{"formula": "an O vacancy near the interface of amorphous Al2O3 on amorphous SiO2", "case": "2.6 Å into the amorphous Al2O3 from interface 1, at a site bonded to 3 Al", "xc": "HSE06", "remark": "one site in one model; this method missed its lab check", "ε(+1/0) − E_VBM, a-Al2O3 [eV]": 3.88, "trap depth below the conduction band of amorphous Al2O3, +1/0 transition [eV]": 1.55, "ε(+1/0) − E_VBM, a-SiO2 [eV]": 4.40, "trap depth below the conduction band of amorphous SiO2, +1/0 transition [eV]": 3.07}